1. isolated system of one neutral nitrogen atom and one neutral krypton atom, lowest electronic state found, unrestricted calculation: scalar-relativistic r²SCAN net number of unpaired electrons at 1.8 Å 1, net number of unpaired electrons at 2 Å 3, net number of unpaired electrons at 2.2 Å 3, net number of unpaired electrons at 2.4 Å 3, net number of unpaired electrons at 2.6 Å 3, net number of unpaired electrons at 2.8 Å 3
2. isolated system of one neutral titanium atom and one neutral cesium atom, lowest electronic state found, unrestricted calculation: scalar-relativistic r²SCAN net number of unpaired electrons at 2.4 Å 3, net number of unpaired electrons at 2.6 Å 3, net number of unpaired electrons at 2.8 Å 3
3. isolated system of one neutral chlorine atom and one neutral nickel atom, lowest electronic state found, unrestricted calculation: scalar-relativistic r²SCAN net number of unpaired electrons at 0.2 Å 1, net number of unpaired electrons at 0.25 Å 1, net number of unpaired electrons at 0.3 Å 3, net number of unpaired electrons at 0.35 Å 1, net number of unpaired electrons at 0.4 Å 1, net number of unpaired electrons at 0.45 Å 1
4. isolated system of one neutral lithium atom and one neutral rhenium atom, lowest electronic state found, unrestricted calculation: scalar-relativistic ωB97M-V (remark: unlike r2SCAN's) net number of unpaired electrons at 0.9 Å 2, net number of unpaired electrons at 1 Å 2
5. an isolated pair of neutral Sn and Bi atoms, lowest electronic state found, spin-unrestricted: scalar-relativistic r²SCAN net number of unpaired electrons at 1.6 Å 1, net number of unpaired electrons at 1.8 Å 1, net number of unpaired electrons at 2 Å 1, net number of unpaired electrons at 2.2 Å 1, net number of unpaired electrons at 2.4 Å 1
6. isolated system of one neutral cobalt atom and one neutral antimony atom, lowest electronic state found, unrestricted calculation: scalar-relativistic PBE0 (remark: unlike r2SCAN's) net number of unpaired electrons at 1.4 Å 4, net number of unpaired electrons at 1.5 Å 4
7. isolated system of one neutral boron atom and one neutral lutetium atom, lowest electronic state found, unrestricted calculation: scalar-relativistic r²SCAN net number of unpaired electrons at 1 Å 0.00, net number of unpaired electrons at 1.1 Å 0.00, net number of unpaired electrons at 1.2 Å 0.00, net number of unpaired electrons at 1.3 Å 0.00, net number of unpaired electrons at 1.4 Å 0.00, net number of unpaired electrons at 1.5 Å 0.00
8. an isolated pair of neutral Ne and Mg atoms, lowest electronic state found, spin-unrestricted: scalar-relativistic MP2 (remark: unlike r2SCAN's) net number of unpaired electrons at 0.1 Å 4
9. an isolated pair of neutral Br and Os atoms, lowest electronic state found, spin-unrestricted: scalar-relativistic CCSD(T) (remark: unlike r2SCAN's) net number of unpaired electrons at 1.5 Å 1
10. isolated system of one neutral iron atom and one neutral hafnium atom, lowest electronic state found, unrestricted calculation: scalar-relativistic ωB97M-V (remark: unlike r2SCAN's) net number of unpaired electrons at 0.3 Å 2
11. an isolated pair of neutral I and Ir atoms, lowest electronic state found, spin-unrestricted: scalar-relativistic CCSD(T) (remark: unlike r2SCAN's) net number of unpaired electrons at 1.2 Å 0.00
12. isolated system of one neutral copper atom and one neutral germanium atom, lowest electronic state found, unrestricted calculation: scalar-relativistic r²SCAN net number of unpaired electrons at 0.6 Å 1, net number of unpaired electrons at 0.7 Å 1, net number of unpaired electrons at 0.8 Å 1, net number of unpaired electrons at 1 Å 3, net number of unpaired electrons at 1.1 Å 3, net number of unpaired electrons at 1.2 Å 3
13. isolated system of one neutral chlorine atom and one neutral barium atom, lowest electronic state found, unrestricted calculation: scalar-relativistic CCSD(T) (remark: unlike r2SCAN's) net number of unpaired electrons at 1.3 Å 1
14. isolated system of one neutral titanium atom and one neutral iodine atom, lowest electronic state found, unrestricted calculation: scalar-relativistic LDA (remark: unlike r2SCAN's) net number of unpaired electrons at 1 Å 1, net number of unpaired electrons at 1.3 Å 3, net number of unpaired electrons at 1.5 Å 1, net number of unpaired electrons at 2 Å 1
15. isolated system of one neutral gallium atom and one neutral barium atom, lowest electronic state found, unrestricted calculation: scalar-relativistic r²SCAN net number of unpaired electrons at 1.3 Å 1, net number of unpaired electrons at 1.4 Å 1, net number of unpaired electrons at 1.5 Å 1, net number of unpaired electrons at 1.6 Å 1, net number of unpaired electrons at 1.8 Å 1, net number of unpaired electrons at 2 Å 1
16. isolated system of one neutral strontium atom and one neutral palladium atom, lowest electronic state found, unrestricted calculation: scalar-relativistic CCSD(T) (remark: unlike r2SCAN's) net number of unpaired electrons at 0.45 Å 2, net number of unpaired electrons at 0.6 Å 0.00
17. an isolated pair of neutral Cr and Bi atoms, lowest electronic state found, spin-unrestricted: scalar-relativistic ωB97M-V (remark: unlike r2SCAN's) net number of unpaired electrons at 1.5 Å 3, net number of unpaired electrons at 1.6 Å 3
18. isolated system of one neutral antimony atom and one neutral lutetium atom, lowest electronic state found, unrestricted calculation: scalar-relativistic r²SCAN net number of unpaired electrons at 1.5 Å 0.00, net number of unpaired electrons at 1.6 Å 0.00, net number of unpaired electrons at 1.8 Å 0.00, net number of unpaired electrons at 2 Å 0.00, net number of unpaired electrons at 2.2 Å 0.00, net number of unpaired electrons at 2.4 Å 0.00
19. isolated system of one neutral selenium atom and one neutral rubidium atom, lowest electronic state found, unrestricted calculation: scalar-relativistic ωB97M-V (remark: unlike r2SCAN's) net number of unpaired electrons at 0.4 Å 1
20. isolated system of one neutral gallium atom and one neutral indium atom, lowest electronic state found, unrestricted calculation: scalar-relativistic r²SCAN net number of unpaired electrons at 1.4 Å 2, net number of unpaired electrons at 1.5 Å 2, net number of unpaired electrons at 1.6 Å 2, net number of unpaired electrons at 1.8 Å 2, net number of unpaired electrons at 2 Å 2, net number of unpaired electrons at 2.2 Å 2
21. isolated system of one neutral lithium atom and one neutral aluminum atom, lowest electronic state found, unrestricted calculation: scalar-relativistic r²SCAN net number of unpaired electrons at 1.2 Å 2, net number of unpaired electrons at 1.3 Å 2, net number of unpaired electrons at 1.4 Å 2, net number of unpaired electrons at 1.5 Å 2, net number of unpaired electrons at 1.6 Å 2, net number of unpaired electrons at 1.8 Å 2
22. an isolated pair of neutral Sb and Tl atoms, lowest electronic state found, spin-unrestricted: scalar-relativistic LDA (remark: unlike r2SCAN's) net number of unpaired electrons at 0.5 Å 2, net number of unpaired electrons at 2.2 Å 0.00
23. isolated system of one neutral aluminum atom and one neutral bismuth atom, lowest electronic state found, unrestricted calculation: scalar-relativistic r²SCAN net number of unpaired electrons at 0.25 Å 2, net number of unpaired electrons at 0.3 Å 2, net number of unpaired electrons at 0.35 Å 2, net number of unpaired electrons at 0.4 Å 2, net number of unpaired electrons at 0.45 Å 2, net number of unpaired electrons at 0.5 Å 2
24. an isolated pair of neutral Zn and Se atoms, lowest electronic state found, spin-unrestricted: scalar-relativistic r²SCAN net number of unpaired electrons at 0.6 Å 0.00, net number of unpaired electrons at 0.7 Å 2, net number of unpaired electrons at 0.8 Å 0.00, net number of unpaired electrons at 0.9 Å 0.00, net number of unpaired electrons at 1 Å 0.00, net number of unpaired electrons at 1.1 Å 0.00
25. isolated system of one neutral hydrogen atom and one neutral carbon atom, lowest electronic state found, unrestricted calculation: scalar-relativistic r²SCAN net number of unpaired electrons at 0.05 Å 3, net number of unpaired electrons at 0.07 Å 3, net number of unpaired electrons at 0.1 Å 3, net number of unpaired electrons at 0.125 Å 3, net number of unpaired electrons at 0.15 Å 3, net number of unpaired electrons at 0.2 Å 3
26. isolated system of one neutral sodium atom and one neutral chromium atom, lowest electronic state found, unrestricted calculation: scalar-relativistic r²SCAN (remark: spin-contaminated, so the true ground state's may differ) net number of unpaired electrons at 2.2 Å 5, net number of unpaired electrons at 2.4 Å 5, net number of unpaired electrons at 2.6 Å 5
27. isolated system of one neutral sodium atom and one neutral tin atom, lowest electronic state found, unrestricted calculation: scalar-relativistic r²SCAN net number of unpaired electrons at 2 Å 3, net number of unpaired electrons at 2.2 Å 3, net number of unpaired electrons at 2.4 Å 3
28. isolated system of one neutral helium atom and one neutral tungsten atom, lowest electronic state found, unrestricted calculation: scalar-relativistic Hartree-Fock (remark: unlike r2SCAN's) net number of unpaired electrons at 0.6 Å 4, net number of unpaired electrons at 0.7 Å 4, net number of unpaired electrons at 0.8 Å 4, net number of unpaired electrons at 0.9 Å 4, net number of unpaired electrons at 1.4 Å 6, net number of unpaired electrons at 1.5 Å 6
29. isolated system of one neutral strontium atom and one neutral xenon atom, lowest electronic state found, unrestricted calculation: scalar-relativistic LDA (remark: unlike r2SCAN's) net number of unpaired electrons at 0.4 Å 0.00, net number of unpaired electrons at 0.5 Å 2, net number of unpaired electrons at 1.3 Å 2
30. isolated system of one neutral niobium atom and one neutral cadmium atom, lowest electronic state found, unrestricted calculation: scalar-relativistic r²SCAN net number of unpaired electrons at 1.3 Å 5, net number of unpaired electrons at 1.4 Å 5, net number of unpaired electrons at 1.5 Å 5, net number of unpaired electrons at 1.6 Å 5, net number of unpaired electrons at 1.8 Å 5, net number of unpaired electrons at 2 Å 5
31. an isolated pair of neutral Be and Ca atoms, lowest electronic state found, spin-unrestricted: scalar-relativistic LDA (remark: unlike r2SCAN's) net number of unpaired electrons at 0.125 Å 2, net number of unpaired electrons at 0.25 Å 0.00, net number of unpaired electrons at 0.3 Å 0.00, net number of unpaired electrons at 0.45 Å 0.00, net number of unpaired electrons at 2.6 Å 0.00
32. isolated system of one neutral helium atom and one neutral thallium atom, lowest electronic state found, unrestricted calculation: scalar-relativistic PBE0 (remark: unlike r2SCAN's) net number of unpaired electrons at 0.6 Å 1